Zn₂MgTe₃ [Cc, No. 9]
functional: PBEsol+D3(BJ)
theoretical largest E_g near the Fermi energy: 1.640 eV
theoretical occupied-unoccupied gap: 1.640 eV

Ni₂PtCo [I-4m2, No. 119], (100) facet, 5.4 Å thin film
functional: r²SCAN
remark: doubtful
mean density of states in a window of roughly ±0.2 eV centred on E_F: 0.950 states/eV per atom